DFT results

HSE06 on r2SCAN geometries predicts that an O atom (bonded to 1 In, 1 Ga and 1 Zn; 3.36 Å from the defect) at interstitial H (charge +1; as a hydroxyl; nearest metals Ga at 2.3 Å, Ga at 2.5 Å, Ga at 2.6 Å, In at 2.7 Å and In at 3.5 Å) in amorphous multicomponent oxide with In, Ga and Zn cations in a mole ratio of 2:2:1 (remark: such values missed their lab check; a learned potential made the glass; includes a lasting rearrangement of the glass) has a quadrupole coupling C_Q of ¹⁷O of 6.00 MHz.
r2SCAN predicts that an O atom (bonded to 2 Ga and 1 Zn; 2.77 Å from the defect) at an O vacancy holding one H (charge -1; as H on metal; the missing O was bonded to 1 Ga and 3 Zn; nearest metals Ga at 1.7 Å, Zn at 1.8 Å, Zn at 2.1 Å, Ga at 3.7 Å and In at 3.7 Å) in low-density non-crystalline InGaZnO₄ (mass density 4.75 g/cm³) (remark: such values missed their lab check; a learned potential made the glass; it may ionize in a larger cell; metals trap two of the electrons, and in HSE06 such forms are almost never as stable as charge +1) has a quadrupole coupling C_Q of ¹⁷O of -4.92 MHz and a field-gradient asymmetry η of 0.56.
LAK on r2SCAN geometries gives an O atom (bonded to 4 In; 3.11 Å from the defect) at an O vacancy holding one H (charge +1; as H on metal; the missing O was bonded to 4 In; nearest metals In at 2.0 Å, In at 2.5 Å, In at 2.6 Å, In at 3.0 Å and In at 3.7 Å) in amorphous In2O3 (remark: such values missed their lab check; a learned potential made the glass; the sign means little, as η is near 1) a quadrupole coupling C_Q of ¹⁷O of -2.83 MHz.
r2SCAN with semicore states predicts that an O atom (bonded to 1 In, 2 Ga and 1 Zn at 2.00 to 2.25 Å) in amorphous multicomponent oxide with In, Ga and Zn cations in a mole ratio of 1:4:1 (defect-free quenched configuration #2) (remark: such values missed their lab check; a learned potential made the glass) has a quadrupole coupling C_Q of ¹⁷O of -4.18 MHz.
HSE06 on r2SCAN geometries predicts that an O atom (bonded to 2 Ga and 1 Zn; 3.22 Å from the defect) at an O vacancy (charge 0; the missing O was bonded to 3 Ga; nearest metals Ga at 1.5 Å, Ga at 1.9 Å, Ga at 2.5 Å, Ga at 3.1 Å and Ga at 3.5 Å) in amorphous GaZnO_x (Ga/Zn = 5/1) (remark: such values missed their lab check; a learned potential made the glass) has a quadrupole coupling C_Q of ¹⁷O of 4.85 MHz.
r2SCAN predicts that an O atom (bonded to 1 In, 1 Ga and 2 Zn; 3.28 Å from the defect) at an O vacancy (charge +2; the missing O was bonded to 1 In and 3 Zn; nearest metals Zn at 2.2 Å, In at 2.4 Å, Zn at 2.8 Å, Ga at 3.0 Å and Zn at 3.0 Å) in amorphous multicomponent oxide with In, Ga and Zn cations in a mole ratio of 1:3:6 (remark: such values missed their lab check; a learned potential made the glass) has a quadrupole coupling C_Q of ¹⁷O of 1.63 MHz and a field-gradient asymmetry η of 0.45.
LAK on r2SCAN geometries predicts that an O atom (neighbours In at 2.17 Å (which has 6 O), In at 2.20 Å (3 O), In at 2.23 Å (6 O), In at 2.34 Å (6 O); 3.5 Å from the defect) at an O vacancy (charge 0; the missing O was bonded to 3 In; nearest metals In at 1.7 Å, In at 1.8 Å, In at 2.8 Å, In at 3.3 Å and In at 3.7 Å) in amorphous InZnO_x (In/Zn = 2/1) (remark: such values missed their lab check; a learned potential made the glass) has a quadrupole coupling C_Q of ¹⁷O of -2.47 MHz and a field-gradient asymmetry η of 0.82.
LAK on r2SCAN geometries predicts that an O atom (bonded to 1 In, 1 Ga and 2 Zn; 2.82 Å from the defect) at an O vacancy holding two H (charge 0; as two H on metals; the missing O was bonded to 2 In and 2 Zn; nearest metals Zn at 1.8 Å, In at 2.2 Å, In at 2.4 Å, Zn at 3.0 Å and Ga at 3.4 Å) in amorphous multicomponent oxide with In, Ga and Zn cations in a mole ratio of 1:1:2 (remark: such values missed their lab check; a learned potential made the glass) has a quadrupole coupling C_Q of ¹⁷O of -3.07 MHz.
LAK on r2SCAN geometries predicts that an O atom (bonded to 3 In and 1 Ga at 2.09 to 2.27 Å) in amorphous multicomponent oxide with In, Ga and Zn cations in a mole ratio of 2:1:2 (defect-free quenched configuration #1) (remark: such values missed their lab check; a learned potential made the glass) has a quadrupole coupling C_Q of ¹⁷O of 3.64 MHz.
r2SCAN gives an O atom (bonded to 1 In, 1 Ga and 2 Zn; 2.95 Å from the defect) at interstitial H (charge +1; as a hydroxyl; nearest metals Zn at 2.5 Å, Zn at 2.6 Å, In at 2.7 Å, In at 3.0 Å and Zn at 3.3 Å) in amorphous multicomponent oxide with In, Ga and Zn cations in a mole ratio of 5:1:6 (remark: such values missed their lab check; a learned potential made the glass) a quadrupole coupling C_Q of ¹⁷O of -1.33 MHz and a field-gradient asymmetry η of 0.58.
LAK on r2SCAN geometries gives an O atom (bonded to 1 Ga and 3 Zn; 3.12 Å from the defect) at an O vacancy holding one H (charge +1; as H on metal; the missing O was bonded to 1 In and 3 Zn; nearest metals Zn at 1.9 Å, Zn at 1.9 Å, Zn at 1.9 Å, In at 2.4 Å and Zn at 3.4 Å) in amorphous multicomponent oxide with In, Ga and Zn cations in a mole ratio of 1:1:4 (remark: such values missed their lab check; a learned potential made the glass) a quadrupole coupling C_Q of ¹⁷O of 2.33 MHz.
r2SCAN with semicore states gives an O atom (bonded to 1 In and 2 Ga at 1.84 to 2.13 Å) in amorphous multicomponent oxide with In, Ga and Zn cations in a mole ratio of 4:2:3 (defect-free quenched configuration #6) (remark: such values missed their lab check; a learned potential made the glass) a quadrupole coupling C_Q of ¹⁷O of 5.89 MHz.
LAK on r2SCAN geometries gives an O atom (bonded to 1 Ga and 2 Zn; 3.21 Å from the defect) at interstitial H (charge -1; as H on metal; nearest metals Zn at 1.7 Å, Zn at 1.8 Å, Zn at 2.6 Å, Zn at 3.3 Å and Zn at 3.3 Å) in amorphous GaZnO_x (Ga/Zn = 1/5) (remark: such values missed their lab check; a learned potential made the glass; usually not the lowest form at this charge) a quadrupole coupling C_Q of ¹⁷O of 4.30 MHz.
r2SCAN gives an O atom (bonded to 2 Ga and 1 Zn at 1.84 to 2.03 Å) in amorphous In-Ga-Zn oxide (In:Ga:Zn = 1:3:2) (defect-free, quenched sample 7) (remark: such values missed their lab check; a learned potential made the glass) a quadrupole coupling C_Q of ¹⁷O of 5.31 MHz and a field-gradient asymmetry η of 0.47.
LAK on r2SCAN geometries gives an O atom (bonded to 3 Ga; 3.18 Å from the defect) at an O vacancy holding one H (charge -1; as H on metal; the missing O was bonded to 3 Ga; nearest metals Ga at 2.1 Å, Ga at 2.2 Å, Ga at 2.3 Å, Ga at 3.1 Å and Ga at 3.7 Å) in amorphous InGaO_x (In/Ga = 1/5) (remark: such values missed their lab check; a learned potential made the glass; metals trap two of the electrons, and in HSE06 such forms are almost never as stable as charge +1; includes a lasting rearrangement of the glass) a quadrupole coupling C_Q of ¹⁷O of 4.61 MHz.
LAK on r2SCAN geometries predicts that an O atom (bonded to 2 In, 1 Ga and 1 Zn; 2.74 Å from the defect) at an O vacancy (charge 0; the missing O was bonded to 1 In and 2 Ga; nearest metals Ga at 1.6 Å, In at 1.7 Å, Ga at 2.4 Å, Zn at 2.6 Å and In at 3.4 Å) in amorphous multicomponent oxide with In, Ga and Zn cations in a mole ratio of 3:1:1 (remark: such values missed their lab check; a learned potential made the glass) has a quadrupole coupling C_Q of ¹⁷O of -1.89 MHz.